Simulation summary

Ga at the Σ5 (210)[001] symmetric tilt grain boundary in bcc Mo, one solute atom per 0.89 nm²
functional: RPBE
remark: the same calculation in r2SCAN missed its lab check
segregation energy from a substitutional site in bulk Mo (negative if bound) (most stable site): -0.61 eV